KFe3(SO4)2(OH)6 [R-3m], neutral O vacancy, O-rich
functional: r2SCAN+U
formation enthalpy: 3.07 eV

rhombohedral Li2Ca2MgSn2Te6 [No. 160]
functional: hybrid DFT (HSE06)
theoretical smallest direct band-gap energy E_g,dir: 1.14 eV

hexagonal Fe6AlSb3 [No. 176]
functional: DFT (r2SCAN)
largest local moment: 2.81 Bohr magnetons
saturation magnetization: 1.11 T
abs((N_↑ − N_↓)/(N_↑ + N_↓)) at E_F: 26 %
ferromagnetic stabilization energy relative to the lowest competing magnetic order: 60 meV per magnetic atom

hexagonal Pd2CuAg [No. 194]
functional: DFT (r2SCAN)
cell volume per atom: 14.7 Å³/atom

PdAlSi [F-43m]
functional: DFT (r2SCAN)
ΔE_f: -0.50 eV per atom

monoclinic Na2LiTl3Cu2In2S10 [No. 5]
functional: DFT (r2SCAN)
magnetic moment per atom: 0.00 Bohr magnetons per atom

Os4GeSi3 [R3], (11-20) surface
functional: DFT (r2SCAN)
remark: may be polar
surface energy per unit area: 2.26 J/m2

orthorhombic CoTi2Ta2NbO12 [No. 35]
functional: DFT (r2SCAN)
theoretical E_gap: 0.11 eV

monoclinic LiAlGe2P4 [No. 7]
functional: DFT (r2SCAN)
cell volume per atom: 20.3 Å³/atom

orthorhombic Ta7MoSi16 [No. 16]
functional: DFT (r2SCAN)
volumetric mass density: 8.69 g cm⁻³
E_compound − E_competing phases: 46 meV atom⁻¹
Fermi-level density of states: 0.24 per eV per atom

SnS [P21/c], no spin
functional: r2SCAN+rVV10
volumetric mass density: 5.04 g cm⁻³
cohesive energy (E_coh): 3.78 eV per atom
expt.: SnS (Pnma): cohesive energy = 682 kJ/mol (heats of formation); SnS (orthorhombic, Pnma): density = 5.2 g/cm³

CaBiZnO2(AsO4) [Pnma]
functional: hybrid DFT (HSE06)
theoretical E_gap: 4.57 eV